Formula & Case & Functional & Remark & ΔΦe, positive for increasing effective work function [eV] \\
\hline
Si_Hf in the TiN(001)–m-HfO2(010)–TiN(001) capacitor stack with 3.7 surplus O per nm² & 3.6 angstrom from the electrode's outer atomic plane at interface no. 1, inside monoclinic HfO2, bonding partners 6 O, 9.4×10¹³ per square centimetre & DFT (PBEsol) & one site in one model; includes a wider rearrangement of the stack; only its sign was checked against measurements & -0.10 \\
Si on Hf's site in a stack of monoclinic HfO2(001) between Ti3AlC(001) electrodes & 2.9 Å off the electrode's outermost plane at interface 1, site: 6 O, 7.5×10¹³ per cm² & r2SCAN meta-GGA & one site in one model; another form of the defect shifts it differently; only its sign was checked against measurements & 0.05 \\
an O vacancy in a stack of monoclinic HfO2(010) between Mo(110) electrodes & 2.2 Å from the electrode's outer plane at interface 2, at a site bonded to 2 Hf + 1 Mo, 9.4×10¹³ per cm² & DFT (PBEsol) & one site in one model; only its sign was checked against measurements & -0.03 \\
interstitial O in a stack of monoclinic HfO2(010) between Pt(111) electrodes & 1.9 Å from the electrode's outer plane at interface 2, 9.4×10¹³ per cm² & LAK & one site in one model; run without spin; only its sign was checked against measurements & 0.20 \\
H on O's site in a stack of amorphous SiO2 between TaN(001) electrodes with 4.0 more O per nm² & 2.6 Å from the electrode's outer plane at interface 1, at a site bonded to 1 Si + 1 Ta, 8.0×10¹³ per cm² & r2SCAN meta-GGA & one site in one model; only its sign was checked against measurements & -0.22 \\
H on O's site in a stack of amorphous HfO2 between TaN(001) electrodes with 4.8 more O per nm² & 1.9 Å from the electrode's outer plane at interface 1, at a site bonded to 2 Hf + 1 Ta, 8.0×10¹³ per cm² & HSE06 hybrid DFT & one site in one model; the defect moves or rebonds away from this site; only its sign was checked against measurements & 0.08 \\
a W vacancy in a stack of monoclinic HfO2(010) between W(110) electrodes & in the electrode's outer plane at interface 1, at a site bonded to 2 O + 8 W, 9.4×10¹³ per cm² & HSE06 hybrid DFT & one site in one model; only its sign was checked against measurements & -0.12 \\
C substituting for O in amorphous Al2O3 sandwiched between Ru(0001) electrodes & mixed Al/Ru site (2 Al, 1 Ru), 1.3 Å from the electrode's outermost plane at interface 1, 10.5×10¹³ cm⁻² & LAK & one site in one model; the defect moves or rebonds away from this site; only its sign was checked against measurements & -0.13 \\